Compound  System  Theory  Remark  Transition-state energy relative to that on the clean surface, both referenced to the gas phase [eV]
splitting of surface-bound (CH$_3$)$_3$CNH$_2$ into surface-bound CH$_3$C(CH$_2$)(CH$_3$)NH$_2$ and H on the rhodium (111) surface already carrying 1.9 ethylcyclopentadienyl ligands per square nanometer  1.57 nm² cell  optB88-vdW//rev-vdW-DF2  the same calculation in rev-vdW-DF2 missed its lab check on clean surfaces' barriers; the clean surface's cell may differ in width  0.41
reaction Ir(acac)(CO)2* + O* → Ir(CO)2* + CH3C(O)2CHC(CH3)O* on Ir(111) precovered with 5.0 O per nm²  1.61 nm² cell, acac: acetylacetonate  optB88-vdW//rev-vdW-DF2  the same calculation in rev-vdW-DF2 missed its lab check on clean surfaces' barriers; the barrier may be too high, as the path starts above the reactants' lowest state; the clean surface's value is doubtful; only an estimate, as no saddle converged; the clean surface's cell may differ in width; it binds differently on the clean surface  0.72
the reaction Mo(CO)2* → Mo(CO)* + CO* on Mo(110) precovered with 11.6 C per nm²  1.12 nm² cell  optB88-vdW//rev-vdW-DF2  the same calculation in rev-vdW-DF2 missed its lab check on clean surfaces' barriers; the layer has a lower arrangement that the search missed; the surface itself rearranges; counts from the reactant's rearranged layer; the search may have missed a lower arrangement of the layer; may include a further rebuilding of the surface; the clean surface's value is doubtful  -0.06
the reaction Ru(dmbd)(CO)3* → Ru(dmbd)(CO)2* + CO* on Ru(0001) precovered with 3.8 CO per nm²  1.59 nm² cell, dmbd: 2,3-dimethylbutadiene  optB88-vdW//rev-vdW-DF2  the same calculation in rev-vdW-DF2 missed its lab check on clean surfaces' barriers; the clean surface's value is doubtful  0.01